DFT results

When gaseous NbCl5(AsH3)⁻ (doublet, anion of: (arsine)pentachloroniobium) is calculated with ωB97X-D3(BJ), the θ_max(Cl–Nb–Cl) is 173 degrees.